First-principles data

## silicon, defect pair of Ge at a substitutional site and Fe in an interstitial position, charge +1, spin 3/2, about Cs symmetry, nucleus: Ge with 4 Si at 2.39 to 2.43 Å and 1 Fe at 2.83 Å, part of the defect, 2.83 Å from the atom with the most spin
r²SCAN on HSE06 geometries results
Voronoi spin population of the atom: -0.018 electrons

## 4H-silicon carbide (P6<sub>3</sub>mc, hexagonal), defect pair of a F atom occupying a C lattice site and a Si-site vacancy, 4H polytype, charge 0, spin 1/2, on the hexagonal site of C and the quasi-cubic site of Si, about C1 symmetry, nucleus: C with 3 Si at 1.78 to 1.80 Å, 3.34 Å from the atom with the most spin
r²SCAN on HSE06 geometries results
Voronoi spin population of the atom: 0.181 electrons

## beta-silicon nitride (P6<sub>3</sub>/m, hexagonal), S atom occupying a N lattice site, charge -2, spin 1/2, on the N site with 3 Si at a mean 1.74 Å, about C1 symmetry, nucleus: Si with 3 N at 1.79 to 1.80 Å and 1 S at 2.21 Å, with the most spin
DD-PBE0 on HSE06 geometries results
remark: this charge is never the stable one
Voronoi spin population of the atom: 0.347 electrons

## α-quartz silicon dioxide, Ir atom occupying a Si lattice site, charge +2, spin 1/2, about C2 symmetry, nucleus: Ir with 4 O at 1.77 to 1.80 Å, part of the defect and with the most spin
r²SCAN on HSE06 geometries results
Voronoi spin population of the atom: 0.455 electrons

## baddeleyite-type hafnia, Sc atom occupying a Hf lattice site, charge 0, spin 1/2, about C1 symmetry, nucleus: Hf with 7 O at 2.03 to 2.21 Å, 2.14 Å from the atom with the most spin
r²SCAN on HSE06 geometries results
remark: a lower, rearranged state exists
Voronoi spin population of the atom: -0.014 electrons

## rutile stannic oxide, Ga atom occupying a Sn lattice site, charge +1, spin 1, about C2v symmetry, nucleus: Sn with 6 O at 2.05 to 2.09 Å, 4.86 Å from the atom with the most spin, mean of 4 alike
r²SCAN on HSE06 geometries results
Voronoi spin population of the atom: 0.000 electrons

## gallium(III) phosphide, Ga-site vacancy, charge -2, spin 1/2, about C3v symmetry, nucleus: P with 3 Ga at 2.32 to 2.34 Å, 3.64 Å from the atom with the most spin, mean of 3 alike
r²SCAN on HSE06 geometries results
Voronoi spin population of the atom: 0.037 electrons